Calculated properties

| formula | space group | system | theory | remark | result |
|---|---|---|---|---|---|
| W4Se5Te3 | P3m1 | +3% uniaxial strain along [1-100] | HSE06 | - | calculated lowest direct band-gap energy E_dir 0.663 eV |
| B3N4Sc | Pm | - | PET-MAD-S 1.6 (machine-learned potential) | without LO-TO splitting | highest Γ-point phonon frequency 1242 1/cm |
| Au5Cd | P-62m | - | r2SCAN | - | formation enthalpy -0.1 eV/atom |
| Au3Sn4 | C2/m | - | HSE06 | without LO-TO splitting | highest Γ-point phonon frequency 144 1/cm |